hydroxylated monoclinic ZrO2(-111), with 4.5 bridging OH per nm², reaction C4H10O3P* + H2 → BuPO3H2 + H* at a full inhibitor layer of butylphosphonic acid (bound by BuPO3H2 + OH* → PC4H10O3* + H2O; 4.5 per nm²), 1.33 nm² cell by r²SCAN+rVV10 (remark: other bonds change too; the reference surface relaxed to a lower form) → final-state (FS) bond length of the new H–Zr bond 2.07 Å